Calculated properties

Q: What does harmonic transition-state theory on RPBE//rev-vdW-DF2 give for the reaction Hf(CH2)(CH3)Cp2* → Hf(CH3)Cp2* + CH2* on Hf/N-terminated HfN(100)?
A: The log10 of the forward rate constant in s⁻¹ (200 °C) is -6.4, the log10 of the forward rate constant in s⁻¹ (300 °C) is -3.3, the log10 of the forward rate constant in s⁻¹ (400 °C) is -1.1 and the log10 of the backward rate constant in s⁻¹ (300 °C, per site at unit coverages) is 8.9.

Task: estimate the r2SCAN result for lateral Mg diffusion within the coincidence-lattice interface of Ir(111) on Ti-terminated TiN(111) (16:13 surface unit cells, twist angle 13.9°, in-plane strain in TiN of 0.8% and 0.8%) (remark: this method missed its lab check; an idealized interface; metastable, as the host can rebuild around the defect).
Answer: activation energy including any defect formation (along [-101]) 3.81 eV, activation energy including any defect formation (along [1-21]) 3.81 eV, activation energy in the easiest direction minus the bulk's -0.45 eV and activation energy in the easiest direction minus the bulk's, plus the segregation energy -0.59 eV

Task: estimate the HSE06 result for the Ga-Hf pair (Ga_Al–Hf_Al) in w-aluminum nitride (most stable configuration of each charge state) (remark: not checked against measurements).
Answer: change in formation energy at a hydrostatic volume change of -1.5% (charge 0) 232 meV, change in formation energy at a hydrostatic volume change of +1.5% (charge 0) -226 meV, change in formation energy at -2% biaxial strain in the (001) plane (charge 0) 462 meV, change in formation energy at -1% strain under uniaxial stress along [100] in the most favourable orientation (charge 0) 74 meV and change in formation energy at +1% strain under uniaxial stress along [100] in the most favourable orientation (charge 0) -92 meV

Q: What does ωB97M-V/SMD//B3LYP-D4 give for the aqueous-phase hydrolysis of the Si-O linkage by H3O⁺ in the SiF3-OSiH3 cluster representing SiO2 (no added explicit waters, c(etchant) = 1 mol dm⁻³, via an associative pathway) (remark: this method missed its lab check; a structure keeps a stray imaginary mode; with so few waters the separated reactants lie too high, so the etchant seems too reactive)?
A: The electronic energy of the reactant complex relative to the separated reactants is -8.4 kJ/mol.

Task: estimate the harmonic transition-state theory on optB88-vdW//rev-vdW-DF2 result for Al(C2H5)2(acac)* decomposition to Al(C2H5)2* and acac* over Al/Ru-terminated RuAl(110) (acac: acetylacetonate) (remark: the same calculation in rev-vdW-DF2 missed its lab check on barriers).
Answer: log10 of the forward rate constant in s⁻¹ (200 °C) 6.5, log10 of the forward rate constant in s⁻¹ (300 °C) 7.7, log10 of the forward rate constant in s⁻¹ (400 °C) 8.6, log10 of the backward rate constant in s⁻¹ (300 °C, per site at unit coverages) 12.6 and log10 of the reaction probability per collision from the gas (300 °C) 0.0

Task: estimate the HSE06 on r2SCAN+rVV10 geometries result for (Ca, Hf)-codoped w-AlN with Ca on 8.33% and Hf on 8.33% of cation sites (film orientation (0001), biaxial strain 0%, one Al40Ca4Hf4N48 SQS, switching path: uniform, via layered hexagonal) (remark: not checked against measurements).
Answer: switching barrier 363.0 meV per formula unit

Task: estimate the r2SCAN result for an O atom (bonded to 1 Ga and 3 Zn; 3.85 Å from the defect) at two interstitial H from a split H2 (charge 0; as one H on metal and a hydroxyl; the metals nearest to either H are Zn at 1.7 Å, Zn at 1.7 Å, Zn at 2.3 Å, Ga at 2.4 Å and Ga at 2.6 Å) in amorphous InGaZnO4 of low density (5.53 g/cm³) (remark: such values missed their lab check; a learned potential made the glass).
Answer: quadrupole coupling C_Q of ¹⁷O 2.10 MHz and field-gradient asymmetry η 0.36

Q: What does rev-vdW-DF2 give for the transition state for diffusion of P into the Si-terminated C49-TiSi2(021) surface (axes a < c < b, 1.2 P atoms/nm², between its most stable site on the surface and that up to 2.37 Å deep) (remark: the real surface would probably be partly covered by its own adatoms; the saddle leads to a state with a displaced host atom)?
A: The vibrational frequency of P in the fixed host (lower of two modes across the path) is 366 cm⁻¹ and the vibrational frequency of P in the fixed host (higher of two modes across the path) is 393 cm⁻¹.

Q: What does HSE06 ΔSCF on r2SCAN geometries give for an In atom (with a share of the trapped electrons; neighbours O at 2.12, 2.20, 2.28 and 2.36 Å; nearest metal In at 3.16 Å; 1.87 Å from the defect) at an O vacancy holding one H (charge -1; as H on metal; the missing O was bonded to 4 In; nearest metals In at 1.9 Å, In at 1.9 Å, In at 2.2 Å, In at 2.7 Å and In at 3.9 Å) in a-InGaZnO (In:Ga:Zn = 4:1:1) (remark: not checked against measurements; a learned potential made the glass; it may ionize in a larger cell; metals trap two of the electrons, and in HSE06 such forms are almost never as stable as charge +1; without the cell's charged background, about 0.2 eV higher per unit of positive charge)?
A: The core-level In 3d binding-energy shift (relative to its element's mean in the defect-free film) is -0.65 eV.

Q: What does LAK ΔSCF on r2SCAN geometries give for an O atom (neighbours Ga at 1.81 Å (which has 4 O), Zn at 2.01 Å (4 O), Zn at 2.09 Å (4 O), Zn at 2.13 Å (5 O)) in a-InGaZnO (In:Ga:Zn = 2:1:3) (quenched structure 5, no defects) (remark: not checked against measurements; a learned potential made the glass)?
A: The core-level O 1s binding-energy shift (relative to its element's mean in the defect-free film) is 0.16 eV.

Q: What does PBEsol on HSE06 geometries give for the In-Sn pair (In_Hf–Sn_Hf) in monoclinic hafnium oxide in P2_1/c (charge 0, spin 1/2, about C1 symmetry, nucleus: Hf with 7 O at 2.03 to 2.21 Å, 2.14 Å from the atom with the most spin) (remark: a lower, rearranged state exists; the isotropic part lacks core polarization)?
A: The isotropic ¹⁷⁷Hf hyperfine coupling a is -12.8 MHz and the axial ¹⁷⁷Hf hyperfine coupling b (A∥ = a + 2b) is -0.39 MHz.

Task: estimate the r2SCAN with half a core hole result for an O atom (neighbours In at 2.10 Å (which has 5 O), In at 2.15 Å (5 O), In at 2.21 Å (5 O), In at 2.52 Å (6 O); 2.56 Å from the defect) at an O vacancy (charge 0; the missing O was bonded to 3 In; nearest metals In at 1.5 Å, In at 2.1 Å, In at 2.5 Å, Zn at 2.8 Å and Zn at 3.3 Å) in a-InGaZnO (In:Ga:Zn = 4:2:3) (1 eV broadening applied, energy calibrant: measured ZnO peak) (remark: such values missed their lab check; a learned potential made the glass).
Answer: onset of the O K-edge absorption (where the cross-section reaches 0.25 Mb) 530.46 eV, centroid of the O K-edge absorption (over 528 to 548 eV) 538.42 eV, peak energy of the O K-edge absorption (1st of 4 peaks) 533.0 eV, peak energy of the O K-edge absorption (2nd of 4 peaks) 536.8 eV, peak energy of the O K-edge absorption (3rd of 4 peaks) 540.1 eV and peak energy of the O K-edge absorption (4th of 4 peaks) 545.5 eV